DFT results

According to r²SCAN on HSE06 geometries, the tungsten-lanthanum pair (WHf–LaZr) in ordered Hf0.5Zr0.5O2 (Pc) (polar orthorhombic phase, Hf and Zr in alternate (001) planes, charge 0, spin 1/2, about C1 symmetry, nucleus: Hf with 7 O at 2.04 to 2.25 Å, 3.84 Å from the atom with the most spin) (remark: hardly checked against measurements for such a metal; the isotropic part lacks core polarization) has an A_iso(¹⁷⁷Hf) of 4.31 MHz and a dipolar ¹⁷⁷Hf hyperfine coupling constant T (A∥ = a_iso + 2T) of 0.45 MHz.

According to HSE06, Al on Hf's site next to W on Hf's site in monoclinic HfO2 (P21/c) (charge 0, spin 1/2, about C1 symmetry, nucleus: Hf with 7 O at 2.03 to 2.31 Å, 3.49 Å from the atom with the most spin) (remark: hardly checked against measurements for such a metal; the isotropic part lacks core polarization) has an A_iso(¹⁷⁷Hf) of 6.24 MHz and a dipolar ¹⁷⁷Hf hyperfine coupling constant T (A∥ = a_iso + 2T) of -0.19 MHz.